r2SCAN+rVV10 run on SnGe₃Te₄ (space group R3m), germanium–tin anti-site defect pair, charge: 0 finished: antisite pair formation energy (nearby sites) = -0.13 eV
DFT-r2SCAN run on Fe3Al2Si3 (space group P-1), Al and Si on each other's sites, charge: 0 finished: antisite pair formation energy (nearby sites) = 0.26 eV
DFT-r2SCAN run on Ca4PtO6 (space group R-3c), Ca and Pt on each other's sites, charge: 0 finished: antisite pair formation energy (nearby sites) = 3.63 eV
r2SCAN+rVV10 run on 1T-platinum disulfide, platinum–sulfur anti-site defect pair, charge: 0 finished: antisite pair formation energy (nearby sites) = 3.45 eV
r2SCAN+rVV10 run on claudetite (arsenic trioxide) (space group P2₁/c), arsenic–oxygen anti-site defect pair, charge: 0 (remark: ends as another defect, in which an exchanged atom lies far from the site that it was given) finished: antisite pair formation energy (nearby sites) = 8.66 eV
r2SCAN+rVV10 run on tetradymite-type Sb₂Te₂Se (space group R-3m), antimony–tellurium anti-site defect pair, charge: 0 finished: antisite pair formation energy (nearby sites) = 1.06 eV
DFT-r2SCAN run on InAl₃N₄ (space group Cm), aluminum–indium anti-site defect pair, charge: 0 finished: antisite pair formation energy (nearby sites) = -0.86 eV
DFT-r2SCAN run on Gd₂Si₂O₇ (gadolinium pyrosilicate) (space group Pnma), gadolinium–silicon anti-site defect pair, charge: 0 (remark: ends as another defect, in which an exchanged atom lies far from the site that it was given) finished: antisite pair formation energy (nearby sites) = 4.52 eV
DFT-r2SCAN run on In2AsSe (space group R-3m), As and In on each other's sites, charge: 0 finished: antisite pair formation energy (nearby sites) = 1.84 eV
DFT-r2SCAN run on α-quartz-type gallium arsenate, arsenic–gallium anti-site defect pair, charge: 0 finished: antisite pair formation energy (nearby sites) = 3.15 eV
DFT-r2SCAN run on Ba₄Ti₁₁O₂₆ (space group P1), barium–titanium anti-site defect pair, charge: 0 (remark: ends as another defect, in which an exchanged atom lies far from the site that it was given) finished: antisite pair formation energy (nearby sites) = 2.16 eV
DFT-r2SCAN run on YAgSi (space group P-62m), silver–silicon anti-site defect pair, charge: 0 finished: antisite pair formation energy (nearby sites) = 1.58 eV
DFT-r2SCAN run on Ta₂Pt₃S₈ (space group Pbam), platinum–tantalum anti-site defect pair, charge: 0 finished: antisite pair formation energy (nearby sites) = 2.66 eV
DFT-r2SCAN run on Nd₂Co₃Al₉ (space group Cmcm), aluminum–cobalt anti-site defect pair, charge: 0 finished: antisite pair formation energy (nearby sites) = 1.07 eV
DFT-r2SCAN run on YSi₂ (yttrium disilicide) (space group P6/mmm), silicon–yttrium anti-site defect pair, charge: 0 finished: antisite pair formation energy (nearby sites) = 3.81 eV
DFT-r2SCAN run on TiNbN₂ (space group P4/mmm), niobium–titanium anti-site defect pair, charge: 0 finished: antisite pair formation energy (nearby sites) = -0.31 eV